Calculated properties

Task: estimate the r²SCAN result for Zn on the Al sublattice at the Σ5 (310)[001] symmetric tilt GB of θ-phase CuAl2 (solute swapped for an Al atom 2.3 Å from the plane of the boundary, one per 0.91 nm² of boundary area) (remark: not checked against measurements).
Answer: ΔE_seg from a substitutional site in bulk CuAl2 (negative = attractive) -0.08 eV